Q: What does r²SCAN give for P incorporated on the Hg sublattice in zinc-blende HgSe [F-43m] (1 of 16 replaced)?
A: The ΔE_sub is 2.50 eV.

Task: estimate the r2SCAN+D3(BJ)-ATM result for vanadium incorporated on the Zn sublattice in Hg3Zn2Te5 [Cm] (1 of 6 replaced).
Answer: ΔE_sub 0.71 eV

Q: What does AM05 give for Ge substituting for Sb in SrCu2SnSb2 [P-3m1] (1 in 8) (remark: doubtful: it includes the strain energy of another functional's geometry)?
A: The ΔE_sub is 0.47 eV.

Q: What does GGA-PBEsol give for Fe incorporated on the Mn sublattice in Ruddlesden-Popper Sr3Mn2O7 (1 of 8 replaced) (remark: not the ground state)?
A: The ΔE_sub is 1.36 eV.

Q: What does HSE give for Ba incorporated on the Sr sublattice (site 2 of 2) in Sr3Cu4As4 [P-3m1] (1 of 9 replaced)?
A: The ΔE_sub is 0.16 eV.

Q: What does r²SCAN give for Hg incorporated on the Au sublattice (site 2 of 3) in Au5Cu6Zn [Immm] (1 of 15 replaced)?
A: The ΔE_sub is 0.54 eV.

Task: estimate the HSE result for Lu incorporated on the Y sublattice (15-fold site) in Mn5Si3-type Y5Si3 (1 of 20 replaced).
Answer: ΔE_sub 0.13 eV

Task: estimate the PET-OMAD-S (machine-learned potential) result for Sb incorporated on the Sn sublattice in Pb4SnS4Se [C2] (1 of 5 replaced).
Answer: ΔE_sub 0.76 eV

Task: estimate the HSE result for Bi incorporated on the Mo sublattice in A15 Mo3Ge (1 of 24 replaced) (remark: doubtful: it includes the strain energy of another functional's geometry).
Answer: ΔE_sub 4.66 eV

Task: estimate the optB86b-vdW result for La incorporated on the Y sublattice (9-fold site) in Y2I3 [C2/m] (1 of 12 replaced) (remark: doubtful: it includes the strain energy of another functional's geometry).
Answer: ΔE_sub 0.02 eV

Q: What does GGA-PBEsol give for Br incorporated on the S sublattice in La8AsTe4S3 [R-3m] (1 of 6 replaced)?
A: The ΔE_sub is 1.47 eV.

Task: estimate the HSE result for Hf incorporated on the Ti sublattice (site 1 of 2) in Ti2MoC3 [Pnma] (1 of 16 replaced).
Answer: ΔE_sub 0.41 eV

Q: What does r2SCAN+D3(BJ) give for Ru incorporated on the Sc sublattice (site 2 of 3) in B-type Sc2O3 [C2/m] (1 of 12 replaced)?
A: The ΔE_sub is 8.54 eV.

Task: estimate the HSE result for Y incorporated on the Sr sublattice (site 3 of 3) in Sr3Sc4O9 [R3] (1 of 6 replaced) (remark: doubtful: it includes the strain energy of another functional's geometry).
Answer: ΔE_sub 0.08 eV

Q: What does SevenNet-l3i5 (machine-learned potential) give for Ir incorporated on the Co sublattice in Co2NiAgAl4 [C2/m] (1 of 8 replaced)?
A: The ΔE_sub is -0.73 eV.

Q: What does AM05 give for Sn incorporated on the In sublattice (site 1 of 3) in Pt3In2 [P63/mmc] (1 of 16 replaced) (remark: doubtful: it includes the strain energy of another functional's geometry)?
A: The ΔE_sub is 0.00 eV.

Q: What does WC give for Se substituting for S (6-fold site) in BaHfS3 [Cmmm] (1 in 18) (remark: doubtful: it includes the strain energy of another functional's geometry)?
A: The ΔE_sub is 0.56 eV.

Q: What does r²SCAN give for Tl incorporated on the Cd sublattice in AgCuCdSiS4 [I-4] (1 of 4 replaced)?
A: The ΔE_sub is 1.33 eV.

Task: estimate the GGA-PBEsol result for As incorporated on the O sublattice (next to 1 Co) in Sr4TiCoO8 [Cmmm] (1 of 16 replaced) (remark: doubtful).
Answer: ΔE_sub 4.92 eV

Q: What does SevenNet-0 (machine-learned potential) give for Te incorporated on the Sn sublattice in Sr3Sn2O7 [Cmcm] (1 of 4 replaced)?
A: The ΔE_sub is 2.48 eV.

Task: estimate the vdW-DF-cx result for Nb incorporated on the W sublattice in WSi4C5 [R3m] (1 of 4 replaced) (remark: doubtful: it includes the strain energy of another functional's geometry).
Answer: ΔE_sub -0.80 eV

Q: What does PET-OMat-S (machine-learned potential) give for S incorporated on the Te sublattice in Zr6CuTe2 [P31m] (1 of 12 replaced)?
A: The ΔE_sub is -0.54 eV.

Task: estimate the LDA result for P incorporated on the S sublattice in MgCu2SiS2Se2 [C2] (1 of 8 replaced) (remark: doubtful: it includes the strain energy of another functional's geometry).
Answer: ΔE_sub 1.69 eV

Q: What does r2SCAN+D3(BJ) give for Te incorporated on the Se sublattice (site 5 of 8) in ZrSn4S2Se8 [P3m1] (1 of 24 replaced)?
A: The ΔE_sub is 0.62 eV.

Q: What does GGA-PBEsol give for Bi incorporated on the Ga sublattice in wurtzite GaAs [P63mc] (1 of 18 replaced)?
A: The ΔE_sub is 2.03 eV.

Task: estimate the r²SCAN result for Pd incorporated on the Ru sublattice in RuRh4Al5 [P4/mmm] (1 of 4 replaced).
Answer: ΔE_sub -0.39 eV

Q: What does r2SCAN+D3(BJ) give for In substituting for Bi in Pt2BiSe3 [R-3m] (1 in 4)?
A: The ΔE_sub is -0.68 eV.

Task: estimate the HSE result for S incorporated on the O sublattice (site 3 of 3) in SrTeO3 [P21/c] (1 of 24 replaced).
Answer: ΔE_sub 2.26 eV

Q: What does GGA-PBEsol give for N incorporated on the O sublattice (site 2 of 8) in HfTi2VO8 [Cm] (1 of 32 replaced)?
A: The ΔE_sub is 3.76 eV.

Task: estimate the r²SCAN result for W incorporated on the Nb sublattice (next to 8 Mo and 6 Nb) in Nb4Mo5 [P-3m1] (1 of 16 replaced).
Answer: ΔE_sub 0.20 eV

Q: What does GGA-PBEsol give for Au incorporated on the Ni sublattice in La2Ni2Ga [P4/mbm] (1 of 12 replaced)?
A: The ΔE_sub is -0.67 eV.

Q: What does r²SCAN give for Hf incorporated on the Ti sublattice in TiNiAl5 [R3m] (1 of 4 replaced)?
A: The ΔE_sub is 0.35 eV.